Computed values

CdAuSn (space group F-43m, No. 216) by HSE -> theoretical band gap 0.00 eV
LaY2Fe8Ni (space group R3m, No. 160) by GGA-PBEsol -> theoretical band gap 0.00 eV
LaAl2SnSi (space group Cmcm, No. 63) by HSE12s+SOC -> theoretical band gap 0.00 eV
NaAgF2 (100) surface (space group R-3m, No. 166), 13.6 Å film by HSE -> theoretical band gap 3.53 eV
MnFe3Te4 (space group P-43m, No. 215) by r²SCAN (remark: not the ground state) -> theoretical band gap 0.00 eV
Cs2PdHgCl6 (space group I4/mmm), (100) surface, 7.4 Å film by HSE03 -> theoretical band gap 3.04 eV
Nb4Mn4Ni4Al3Ga (space group P-43m, No. 215) by HSE12 -> theoretical band gap 0.00 eV
V7Si (100) surface (space group I4/mmm, No. 139), 8.4 Å film by GGA-PBEsol -> theoretical band gap 0.00 eV
Mg3Y2Au4, (10-10) film, about 8 Å thick (on the ordered crystal's own axes) by HSE12 -> theoretical band gap 0.00 eV
LuScInF7 (space group Immm, No. 71) by B3LYP -> theoretical band gap 5.50 eV
RuIr3 (11-20) surface (space group R-3m, No. 166), 12.1 Å film by GGA-PBEsol -> theoretical band gap 0.00 eV
Rb6AsBi (space group P-6m2, No. 187) by MN12-SX -> theoretical band gap 0.17 eV